Calculated properties

## monoclinic ordered BiSbS0.5Se0.5Te2 in Cm, no. 8, +1% uniaxial deformation along [001]
r²SCAN+D3(BJ) results
energy relative to the unstrained cell: 0.541 meV/atom
uniaxial stress, positive in tension: 0.561 GPa

## rhombohedral YLiSSe in R3m, no. 160
evGW0@PBEsol results
computed band gap: 3.07 eV